- the gas-phase oxidative addition Rh(hfac)(CO)2 + N2H4 → Rh(hfac)(NH2)2(CO)2, hfac: hexafluoroacetylacetonate: transition-state theory with Eckart tunneling on ωB97M-V//ωB97X-D3(BJ) (remark: this method missed its lab check on rates; spin-contaminated; may be far slower at low pressure) log10 of the rate constant in cm³ molecule⁻¹ s⁻¹ (100 °C, high-pressure limit) -42.3, log10 of the rate constant in cm³ molecule⁻¹ s⁻¹ (200 °C, high-pressure limit) -36.4, log10 of the rate constant in cm³ molecule⁻¹ s⁻¹ (300 °C, high-pressure limit) -32.5, log10 of the rate constant in cm³ molecule⁻¹ s⁻¹ (400 °C, high-pressure limit) -29.7
- 3C-SiC (space group F-43m) doped with 1.5×10²¹ cm⁻³ Mg occupying 3.12% of the Si sites, periodic array of neutral dopants, at the undoped r2SCAN lattice, no spin-orbit coupling: DFT-r2SCAN (remark: not checked against measurements) calculated band gap of the undoped host 1.720 eV
- second transition state in the aqueous oxidation of the Si-Si bond of SiH(OH)2-SiH3 (a cluster model of silicon) by H2O2 with HF, 3 further explicit waters, etchant at 1 mol/L, its parts already together, multistep oxidation; at this point: Si-O forms, Si-Si breaks, O-O breaks and 2 H transfers: ωB97M-V/SMD//B3LYP-D4 Si-Si Wiberg bond order (bond to the leaving group) 0.68, intrinsic atomic orbital charge on the central Si 1.33 e, intrinsic atomic orbital charge on the leaving Si 0.29 e
- amorphous indium gallium oxide with an atomic In:Ga ratio of 1:1, O atom (bonded to 3 Ga; 2.74 Å from the defect) at interstitial H (charge -1; as H on metal; nearest metals Ga at 1.5 Å, Ga at 2.6 Å, Ga at 2.9 Å, In at 2.9 Å and Ga at 3.0 Å): DFT-r2SCAN (remark: not checked against measurements; a learned potential made the glass; usually not the lowest form at this charge; includes a lasting rearrangement of the glass; without the cell's charged background, about 0.2 eV higher per unit of positive charge; with the core hole its sign may differ) initial-state O 1s binding-energy shift (relative to its element's mean in the defect-free film) -0.24 eV, initial-state O 1s binding-energy shift (relative to the same atom without the defect) -0.26 eV
- gaseous TaF2Cl3, name: trichlorodifluorotantalum: binary-encounter-Bethe (BEB) theory on Hartree-Fock orbitals with an ωB97M-V threshold (remark: not checked against measurements) electron-impact ionization rate coefficient (Maxwellian electrons, kT = 2 eV) 1e-16 m³/s
- amorphous gallium zinc oxide with an atomic Ga:Zn ratio of 5:1, O atom (bonded to 3 Ga at 1.85 to 1.92 Å), defect-free, quenched sample 6: HSE06 on r2SCAN geometries (remark: such values missed their lab check; a learned potential made the glass) quadrupole coupling C_Q of ¹⁷O 5.59 MHz
- amorphous Ga-Zn oxide (Ga:Zn = 1:5), Zn atom (with a share of the trapped electrons; neighbours O at 1.99, 2.00 and 2.12 Å; nearest metal Ga at 2.43 Å; 2.71 Å from the defect) at interstitial H (charge -1; as a hydroxyl; nearest metals Zn at 2.4 Å, Zn at 2.6 Å, Zn at 2.7 Å, Zn at 2.7 Å and Zn at 2.7 Å): LAK on r2SCAN geometries (remark: such values missed their lab check; a learned potential made the glass; metals trap two of the electrons, and in HSE06 such forms are almost never as stable as charge +1; includes a lasting rearrangement of the glass) quadrupole coupling C_Q of ⁶⁷Zn -22.2 MHz, field-gradient asymmetry η 0.81
- β-Si3N4(0001) with 6.0 NH2 and 6.0 NH per nm², reaction N-SiH(NMe2)2* + NH2 → N-SiH(NH2)(NMe2)* + NMe2 (ligand's substitution by a radical; following N-H* + SiH(NMe2)3 → N-SiH(NMe2)2* + HNMe2; the grafted Si is bonded to one NH of the surface), 1.50 nm² cell: transition-state theory on HSE06-D3(BJ)//r2SCAN+rVV10 (remark: not checked against measurements; a barrierless path may exist; an electron probably moves on adsorption; the surface has already gained unpaired spins) log10 of the rate constant of crossing the barrier in s⁻¹ (from the adsorbed state, 100 °C) 7.5, log10 of the rate constant of crossing the barrier in s⁻¹ (from the adsorbed state, 200 °C) 8.7, log10 of the rate constant of crossing the barrier in s⁻¹ (from the adsorbed state, 300 °C) 9.5, log10 of the rate constant of crossing the barrier in s⁻¹ (from the adsorbed state, 400 °C) 10.1
- monoclinic ZrO2 [P21/c], C on O's site, on the O site with 3 Zr neighbours at a mean 2.09 Å, net spin 1 μB at charge +5 and 0 μB at charge +4, in a metastable form at charge +5: HISS (remark: it has rearranged away from the named sites; one charge is never the lowest (negative U); one vibration describes it poorly; such barriers missed their lab check, and real ones can be far lower) Marcus capture barrier (electron capture at charge +5) 0.49 eV
- R-type (parallel) bilayer GaSe with the stacking sequence AbbA BccB, at +2% biaxial strain, sites lettered from the bottom, anions in capitals: r2SCAN+rVV10 (remark: not checked against measurements) interlayer spacing between the facing atomic planes 3.272 Å, electrostatic potential step (vacuum above minus below) -15.1 mV, interlayer shear mode of rigid layers 13.5 cm-1, interlayer breathing mode of rigid layers 24.4 cm-1, mean electrostatic potential at the upper layer's atoms minus the lower's -16.3 mV, electron transfer from the lower layer to the upper 0.67 ×10¹² cm⁻²
- iridium monosilicide (IrSi) [Pnma, no. 62], (010) facet, MnP-type structure, axes b < a < c, 16.3 Å slab, relaxed in the 1×1 cell, cut between atomic planes 1.63 Å apart, with Ir and Si outermost on both sides, for the Ir atom 1.42 Å below the outermost atom: DFT-r2SCAN (remark: r2SCAN probably overstates the clean faces' magnetism) outward displacement from the bulk site 0.11 Å, lateral displacement from the bulk site 0.03 Å, Bader charge -1.39 e, shortest Ir-Si distance 2.357 Å
- V_Si near the SiO<sub>2</sub>/4H-SiC(1-100) interface, 0.2 Å into the 4H-SiC from interface 2, at a site bonded to 3 C + 1 O: TASK (remark: one site in one model; the defect moves or rebonds away from this site; a broken-symmetry spin state; the same calculation in HSE06 missed its lab check) effective correlation energy U (charge 0) -0.37 eV, effective correlation energy U (charge -1) 0.72 eV
- Sb adatom on Rh(111), unreacted with the surface: RPBE (remark: the same calculation in r2SCAN+rVV10 missed its lab check) binding energy against the free atom (positive if bound) 3.98 eV
- cation-deficient wurtzite Zn<sub>0.67</sub>Mg<sub>0.33</sub>O with 6.25% of cation sites vacant to compensate Al on 12.5% of cation sites, stress-free, one quasi-random Zn23Mg16Al6O48 cell: HSE06 on r2SCAN+rVV10 geometries (remark: this method missed its lab check) calculated band gap (counting any defect levels) 3.17 eV
- diamond (carbon), In<sub>C</sub> defect, net spin 2 μB at charge +1 and 1 μB at charge 0: HISS mass-weighted displacement ΔQ between the charge states (+1/0) 0.58 amu^½ Å, largest displacement of an atom between the charge states (+1/0) 0.04 Å
- 4H-SiC [P63mc], Ge on Si's site next to a vacancy of C, 4H polytype, charge -2, on the C site with 4 Si at 1.89 Å and the Si site with 4 C at 1.89 to 1.90 Å: DFT-r2SCAN Bader charge of Si (one atom 3.2 Å from the defect's centre) 2.77 e, Bader charge of Si (one atom 3.3 Å from the defect's centre) 2.78 e, Bader charge of Si (one atom 3.7 Å from the defect's centre) 2.78 e, Bader charge of C (one atom 3.8 Å from the defect's centre) -2.71 e, Bader charge of C (one atom 3.9 Å from the defect's centre) -2.80 e
- CoCl(CO)<sub>3</sub>···SiCl<sub>3</sub>CH<sub>2</sub>CHCH<sub>2</sub> product complex formed by gas-phase ligand exchange between Co(CH<sub>2</sub>CHCH<sub>2</sub>)(CO)<sub>3</sub> and SiCl<sub>4</sub>, singlet: ωB97X-V Si-C distance (bond that the reaction forms) 1.86 Å, Si-C Mayer bond order (bond that the reaction forms) 1.11
- a-InGaZnO (In:Ga:Zn = 1:1:2), Zn atom (neighbours O at 1.89, 1.95 and 1.95 Å; H at 1.61 Å; nearest metal In at 2.88 Å; 1.61 Å from the defect) at an O vacancy holding one H (charge -1; as H on metal; the missing O was bonded to 1 In, 1 Ga and 2 Zn; nearest metals In at 1.6 Å, Ga at 1.6 Å, Zn at 2.5 Å, Ga at 2.9 Å and Zn at 2.9 Å): HSE06 on r2SCAN geometries (remark: such values missed their lab check; a learned potential made the glass; metals trap two of the electrons, and in HSE06 such forms are almost never as stable as charge +1) quadrupole coupling C_Q of ⁶⁷Zn 16.1 MHz, field-gradient asymmetry η 0.60
- H-terminated Si(110) (one H per top-layer Si atom), F atom (bonded to Si of the surface; accepting an H bond from N) of reacted NF3 (split into F2HN (with H from the slab, with no bond to the surface) and F (on Si)), coverage 0.80 per nm²: r2SCAN ΔSCF on r2SCAN+rVV10 geometries (remark: not checked against measurements; other products may be lower) core-level F 1s binding-energy shift (relative to F bonded to N in gaseous NF3) -4.35 eV, initial-state part of the F 1s shift (relative to F bonded to N in gaseous NF3) -2.12 eV, final-state (screening) part of the F 1s shift (relative to F bonded to N in gaseous NF3) -2.23 eV
- fluorinated wurtzite ZnO(0001), with 5.6 bridging F per nm², surface Zn atom (bonded to 3 O, and to O of the adsorbate; 1.2 Å below the adsorbate-free surface's top heavy atom; one of 2 alike) beside reacted acetic acid (split into C2H3O2 (on Zn) and H (on F)), coverage 0.92 per nm²: r2SCAN ΔSCF on r2SCAN+rVV10 geometries (remark: its lab check passed, but had no case like this; the slab has an unscreened polarization field; the slab's own field lowers the top's lines by roughly 0.2 eV against the substrate's; other products may be lower) core-level Zn 2p3/2 binding-energy shift (relative to the substrate's own line) 0.08 eV, initial-state part of the Zn 2p3/2 shift (relative to the substrate's own line) -0.31 eV
- α-cristobalite SiO<sub>2</sub>(101) slab with 4.9 single Si–OH groups per square nanometer of surface, reaction O-H* + AlBr3 → O-AlBr2* + HBr (first ligand exchange), 1.63 nm² cell: rev-vdW-DF2//r2SCAN+rVV10 (remark: r2SCAN+rVV10 missed its lab check on barriers; a lower path may exist) activation barrier (from the adsorbed state) 0.59 eV, transition-state energy (relative to the separated reactants) -0.93 eV, reverse barrier (from the adsorbed products) 0.55 eV
- bixbyite scandia, Al<sub>Sc</sub>-Zr<sub>Sc</sub>, charge +1, on the Sc site with 6 O at 2.12 Å and the Sc site with 6 O at 2.08 to 2.16 Å, atom: O with 1 Al at 2.01 Å, 1 Zr at 2.08 Å and 2 Sc at 2.20 Å, 2.0 Å from the defect: PBEsol ΔSCF on r2SCAN geometries (remark: such values missed their lab check) core-level O 1s binding-energy shift (relative to the perfect crystal) 0.53 eV
- interstitial O near the Al<sub>2</sub>O<sub>3</sub>/Al<sub>0.25</sub>Ga<sub>0.75</sub>N(0001) interface, 3.8 Å into the amorphous Al2O3 from interface 1, the Ga face, (0001), of Al0.25Ga0.75N against Al2O3, bonded to 2 Al + 1 O at charge 0, bonded to 3 Al at charge -2: DFT-HSE06 (remark: one site in one model; a metastable level; this method missed its lab check; includes rebonding) vertical level above valence band of Al0.25Ga0.75N (charge -1 to -2) 3.78 eV, relaxation energy after the vertical transition (charge -1 to -2) 2.38 eV, mass-weighted displacement ΔQ between the charge states (-1/-2) 5.5 amu^½ Å
- gaseous SiMeBr, name: bromo(methyl)silicon: binary-encounter-Bethe (BEB) theory on G0W0 levels//ωB97X-D3(BJ) (remark: not checked against measurements) electron energy at the peak of the ionization cross section 60 eV